Within r²SCAN, Ba3SrCa4Sn4 (Pm) is found to have a mean distance from Sn to its 9 nearest neighbours of 3.529 Å.